Ga3AsTe2Se (space group Cm), (001) surface / r2SCAN+rVV10 (remark: may be polar) / surface energy per unit area: 0.57 J/m2